crystal; symmetry; case; theory; average distance from each atom to its closest neighbor [Å]; average distance from the Sc site to its 8 nearest neighbors [Å]
AlSc₂Mg; Fm3̄m, #225; cell parameters taken from MgY₂Al; DFT (r2SCAN); 3.191; 3.191